Simulation summary

Task: estimate the r2SCAN meta-GGA result for Cd substituting for Cu in CuAl2O4 (I41/amd) (1 in 4) (remark: doubtful: the cells may differ in a second way, such as a distortion that only some of them made, so their differences needn't come from the stated change).
Answer: density of states within about 0.4 eV of the Fermi level 0.124 states/eV per atom

Q: What does r2SCAN meta-GGA give for Zn2GeSe4 (I-42d)?
A: The theoretical band gap is 0.79 eV.

Q: What does r2SCAN+D4+SOC give for CaLa2Ag3Au3 (P-62m) (remark: doubtful: it includes the strain energy of another functional's geometry)?
A: The energy of mixing from CaLa2Ag6 and CaLa2Au6 in the P6/mmm structure is -33.87 meV/atom.

Task: estimate the r2SCAN+SOC result for a Ge_{Pb} center (14-fold site) in Li8Pb3 (C2/m) (substituted fraction x = 1/9).
Answer: density of states within about 0.4 eV of the Fermi level 0.205 states/eV per atom

Task: estimate the r2SCAN+rVV10 result for the (010) surface of Hf2MoPtSi2 (Pmn21) (thickness t = 13.4 Å).
Answer: density of states within about 0.2 eV of the Fermi level 0.533 states/eV per atom

Q: What does GGA-PBEsol give for K3TaSeTe3 (R3m)?
A: The theoretical widest gap near the Fermi level is 1.269 eV and the theoretical gap between filled and empty levels is 1.269 eV.

Task: estimate the GGA-PBEsol result for Mn substituting for Fe (12-fold site) in Fe6Ga2N (P4/mmm) (1 in 24).
Answer: density of states within about 0.4 eV of the Fermi level 0.900 states/eV per atom, spin polarisation near the Fermi level -27.04 %, net spin moment of the cell 36.5 μB and largest spin moment on one atom 2.407 μB

Task: estimate the DFT-LDA result for the (010) surface of YIr2B2 (Fddd) (thickness t = 6.9 Å).
Answer: work function 4.57 eV

Q: What does BEEF-vdW give for Hg2SnGeAs3P (P1)?
A: The formation energy is 0.09 eV/atom.

Task: estimate the MVS result for a neutral Vac_{O} center (site 3 of 3) in CrHg5O6 (C2/c) (24-atom supercell).
Answer: theoretical widest gap near the Fermi level 1.120 eV and theoretical gap between filled and empty levels 1.120 eV

Q: What does DFT-LDA give for NaLiH6Si4O12 (Cc)?
A: The theoretical band gap is 5.11 eV.

Q: What does HSE12 give for Fe substituting for Rh in K4RhO5 (I4) (1 in 4)?
A: The theoretical widest gap near the Fermi level is 1.783 eV, the theoretical gap between filled and empty levels is 1.783 eV, the net spin moment of the cell is 13 μB and the largest spin moment on one atom is 2.593 μB.